First-principles data

Compound, Symmetry, Functional, ΔEf [eV/atom]
Pt-Cu-Al compound Pt2CuAl, Cmmm, PET-OMAD-S (machine-learned potential), -0.67